CaPdPtGe2 (space group Cmme), In substituting for Ge (5-fold site), 1 in 12; SOGGA11 (remark: doubtful: it includes the strain energy of another functional's geometry); substitution energy E_sub: 0.59 eV
tetragonal Sc4ZrN4 (space group I4/m, no. 87), (100) slab, thickness t = 10.7 Å; hybrid DFT (HSE06); work function φ: 2.32 eV
LaAuGe, (11-20) film, about 9 Å thick (on the ordered crystal's own axes), with Ag for the outermost Au; HISS; computed band gap Eg: 0.00 eV
orthorhombic ZrPt6Zn5 (space group Cmmm, no. 65); vdW-DF2; electronic DOS in a window of about ±0.4 eV centered on the Fermi energy: 0.267 states/eV per atom
trigonal YAlSi (space group P31m, no. 157); DFT-PBEsol; electronic DOS in a window of about ±0.4 eV centered on the Fermi energy: 0.401 states/eV per atom
D0a NbPt3, Au atom occupying a Pt lattice site (AuPt) (site 2 of 2), 1 of 24 replaced; DFT (r2SCAN); cell parameter a: 4.613 Å; lattice parameter b: 5.559 Å; cell parameter along the c axis: 4.902 Å; mean dopant–neighbour distance over the 12 closest atoms: 2.836 Å; change in average atomic volume: 0.453 %
TiMo3Al12 (space group Cm), Nb substituting for Mo (site 1 of 3), 1 in 6; r²SCAN+SOC (remark: doubtful: it includes the strain energy of another functional's geometry); substitution energy E_sub: -0.15 eV
orthorhombic ScGaAlP3 (space group C222, no. 21); PET-OMAD-S (machine-learned potential); mean atomic volume: 22.0 Å³ per atom
Mg2Zn3Ga4 (space group Fmmm); hybrid DFT (HSE06); electronic DOS in a window of about ±0.4 eV centered on the Fermi energy: 0.312 states/eV per atom
trigonal Ca2In2S5 (space group P-3m1, no. 164), two-dimensional crystal, 2-layer; HSE06+D3; ionization potential: 6.24 eV
rhombohedral SrZn3 (space group R-3m, no. 166), (11-20) slab, thickness t = 4.3 Å; hybrid DFT (HSE06); work function φ: 3.29 eV
hexagonal Ga3Bi (space group P63/mmc, no. 194), Sb atom occupying a Bi lattice site (SbBi), 1 of 6 replaced; DFT-PBEsol (remark: doubtful); electronic DOS in a window of about ±0.4 eV centered on the Fermi energy: 0.423 states/eV per atom
Sc5GaN6 (space group Pmmm); DFT (r2SCAN); cell parameter a: 3.151 Å; lattice parameter b: 4.485 Å; cell parameter along the c axis: 9.407 Å
tetragonal BaSr2Hf3O9 (space group P4/mmm, no. 123), neutral Hf vacancy (VHf) (site 2 of 2), 30-atom supercell, referenced to the pure elements; OFR2 (remark: doubtful: it includes the strain energy of another functional's geometry); defect formation enthalpy ΔHf: 17.24 eV
Nb2W2S7Te (space group Cm), Ta substituting for Nb (6-fold site), 1 in 8; r²SCAN+D3(BJ) (remark: doubtful: the cell's symmetry or starting geometry may have kept it from a lower structure); electronic DOS in a window of about ±0.4 eV centered on the Fermi energy: 0.465 states/eV per atom
CuAl2-type Ta2Ni, (100) slab, thickness t = 9.2 Å; SevenNet-l3i5 (machine-learned potential); surface formation energy: 2.19 J/m²
Nb3TiC2Sn2 (space group P3m1), neutral Ti-on-Nb antisite (site 3 of 3), 32-atom cell; DFT (r2SCAN); mean radial displacement of the defect's first coordination shell (positive outward): -0.034 Å; largest displacement magnitude among host-lattice atoms: 0.034 Å
orthorhombic GaAlNAs (space group Pmn21, no. 31), (110) slab, thickness t = 12.6 Å; DFT (r2SCAN); ionization potential: 5.62 eV
tetragonal ZrTiPt2Si2 (space group P-4m2, no. 115), Ge atom occupying a Si lattice site (GeSi) (site 2 of 2), 1 of 8 replaced; DFT-PBEsol; substitution energy E_sub: 0.09 eV
orthorhombic Ba2Mg3In4Al (space group C222, no. 21), Sn atom occupying a Mg lattice site (SnMg) (4-fold site), 1 of 9 replaced; hybrid DFT (HSE06); electronic DOS in a window of about ±0.4 eV centered on the Fermi energy: 0.359 states/eV per atom
hexagonal GST147 (space group P-3m1, no. 164), Nb atom occupying a Sb lattice site (NbSb) (site 2 of 2), 1 of 16 replaced; rVV10; M_tot per cell: 2 μB; maximum site-projected spin moment: 1.412 μB
orthorhombic Mo4CdGeC2 (space group Amm2, no. 38); DFT (r2SCAN); mean atomic volume: 13.9 Å³ per atom
rhombohedral copper indium ditelluride (space group R3m, no. 160); DFT-PBEsol; electronic DOS in a window of about ±0.4 eV centered on the Fermi energy: 0.159 states/eV per atom
Zr3Rh2AuAl3 (space group P-62m), (10-10) surface, 12.5 Å film; hybrid DFT (HSE06); electronic DOS in a window of about ±0.2 eV centered on the Fermi energy: 0.411 states/eV per atom